1. freestanding HfO2 membrane with (011) faces and 12 cation layers, derived from the polar oIII polymorph (Pca2_1), polar axis c, bare: r²SCAN on r²SCAN+rVV10 geometries (remark: not checked against measurements) E(parent bulk) − E(monoclinic P21/c bulk) 61.7 meV per cation
2. a free-standing (110) film of 6 cation layers cut from tetragonal (P42/nmc) Hf0.5Zr0.5O2, indexed on a 3.6 × 3.6 × 5.2 Å cell, Hf and Zr in alternate planes, with 2 NH3 taken up on each face per 26 Å² cell: r²SCAN+rVV10 (remark: not checked against measurements) E(parent bulk) − E(monoclinic P21/c bulk) 94.9 meV per cation
3. vacuum-separated ZrO2 (111) slab containing 5 cation planes and constructed from the nonpolar orthorhombic structure (space group Pbcn), indexed on a 5.0 × 5.6 × 5.2 Å cell, bare: PBEsol on r²SCAN+rVV10 geometries (remark: not checked against measurements) E(parent bulk) − E(monoclinic P21/c bulk) 159.5 meV per cation